First-principles data

Pt5SnGe (P4/mmm, tetragonal)
functional: DFT-r2SCAN
total DOS at the Fermi energy calculated with SOC: 0.13 per eV per atom

PdZn3 (Pmmn, orthorhombic)
functional: DFT-r2SCAN
intensity reflection coefficient at 450 nm: 41 %
intensity reflection coefficient at 550 nm: 67 %
intensity reflection coefficient at 633 nm: 75 %
intensity reflection coefficient at 650 nm: 76 %